Simulation summary

When Pd_5 on clean tetragonal W₂N(001) (β-Mo₂N structure) (lowest heaped or upright form) is calculated with DFT (PBEsol) (remark: the surface is metastable, as it has a lower form), the shortest intracluster Pd–Pd distance is 2.54 angstrom, the d_min to surface N is 2.06 angstrom, the sum of the Bader charges of the cluster atoms is -1.30 e, the net Hirshfeld spin moment of the cluster is 0.0 μ_B and the adhesion energy relative to the free cluster frozen in its supported geometry (positive = bound) is 12.05 eV.

When a 6-atom Pd cluster on Cu(111) (lowest heaped or upright form) is calculated with r2SCAN+rVV10, the shortest intracluster Pd–Pd distance is 2.63 angstrom, the d_min to surface Cu is 2.41 angstrom, the sum of the Bader charges of the cluster atoms is -0.85 e, the net Hirshfeld spin moment of the cluster is 0.0 μ_B and the adhesion energy relative to the free cluster frozen in its supported geometry (positive = bound) is 12.04 eV.

When Pd_5 on single-layer WSe₂ (lowest flat-lying form) is calculated with r2SCAN+rVV10, the shortest intracluster Pd–Pd distance is 2.70 angstrom, the d_min to surface Se is 2.38 angstrom, the sum of the Bader charges of the cluster atoms is -0.06 e, the net Hirshfeld spin moment of the cluster is 0.0 μ_B and the adhesion energy relative to the free cluster frozen in its supported geometry (positive = bound) is 5.07 eV.

We ran DFT (PBEsol) on Pd_6 cluster on the clean Ta-terminated θ-TaN(0001) surface (lowest flat-lying form) and found that its shortest intracluster Pd–Pd distance is 2.86 angstrom, its d_min to surface Ta is 2.58 angstrom, its sum of the Bader charges of the cluster atoms is -3.59 e, its net Hirshfeld spin moment of the cluster is 0.0 μ_B and its adhesion energy relative to the free cluster frozen in its supported geometry (positive = bound) is 23.89 eV.

When an adsorbed palladium cluster of 5 atoms on clean GaN(101̄0) (lowest flat-lying form) is calculated with r2SCAN+rVV10, the shortest intracluster Pd–Pd distance is 2.52 angstrom, the d_min to surface N is 2.01 angstrom, the sum of the Bader charges of the cluster atoms is -0.14 e, the net Hirshfeld spin moment of the cluster is 0.0 μ_B and the adhesion energy relative to the free cluster frozen in its supported geometry (positive = bound) is 10.47 eV.

When Pd 6-mer on monolayer hexagonal BN (lowest flat-lying form) is calculated with r2SCAN+rVV10 (remark: the flat form may be barely stable, or a saddle), the shortest intracluster Pd–Pd distance is 2.56 angstrom, the d_min to surface B is 2.32 angstrom, the sum of the Bader charges of the cluster atoms is 0.09 e, the net Hirshfeld spin moment of the cluster is 1.8 μ_B and the adhesion energy relative to the free cluster frozen in its supported geometry (positive = bound) is 2.60 eV.